{"compound": "MoWN2", "space_group": "#156", "system": "+2.4% uniaxial strain parallel to [11-20]", "method": "PBE", "DOS within ~0.2 eV of E_F [states/eV per atom]": 0.363, "E_strain [meV/atom]": 9.157, "tension-positive uniaxial stress [GPa]": 11.34}
{"compound": "InPt2P", "space_group": "#31", "system": "under uniaxial strain of +2% in the [001] direction, other dimensions fixed", "method": "LDA", "DOS within ~0.2 eV of E_F [states/eV per atom]": 0.306}
{"compound": "half-Heusler CdCuSb", "method": "MS2", "DOS within ~0.2 eV of E_F [states/eV per atom]": 0.294, "average Fermi velocity [10⁵ m/s]": 8.617}
{"compound": "HfSeTe", "system": "sheet", "method": "LDA (VWN)", "DOS within ~0.2 eV of E_F [states/eV per atom]": 0.195}
{"compound": "SiBC", "space_group": "P-6m2", "system": "on the lattice of GaBC", "method": "LDA", "DOS within ~0.2 eV of E_F [states/eV per atom]": 0.283, "average Fermi velocity [10⁵ m/s]": 10.00}
{"compound": "Au2Al5", "space_group": "I4/mmm", "system": "at 8 GPa", "method": "LDA", "DOS within ~0.2 eV of E_F [states/eV per atom]": 0.326}
{"compound": "CuO", "space_group": "P42/mmc", "method": "WC", "DOS within ~0.2 eV of E_F [states/eV per atom]": 0.559, "average Fermi velocity [10⁵ m/s]": 2.964}
{"compound": "SnZnCu2Se4", "space_group": "#99", "method": "rev-vdW-DF2", "DOS within ~0.2 eV of E_F [states/eV per atom]": 0.486}
{"compound": "TaInAg2O5", "space_group": "#99", "system": "under 15 GPa", "method": "PBE", "DOS within ~0.2 eV of E_F [states/eV per atom]": 0.076}
{"compound": "Ti2Mo2CN", "space_group": "#6", "method": "PBE", "DOS within ~0.2 eV of E_F [states/eV per atom]": 0.586}
{"compound": "PdFe", "space_group": "#166", "method": "PBEsol", "DOS within ~0.2 eV of E_F [states/eV per atom]": 0.935, "average Fermi velocity [10⁵ m/s]": 3.674, "spin polarization near E_F [%]": -68.84, "max. atomic spin moment m_s [Bohr magnetons]": 2.995, "expt.": "PdFe (CuAuI type, P4/mmm): ordered moment 2.85 μB (for Fe)"}
{"compound": "AlInZr4N2", "space_group": "#187", "method": "PBE", "DOS within ~0.2 eV of E_F [states/eV per atom]": 0.375}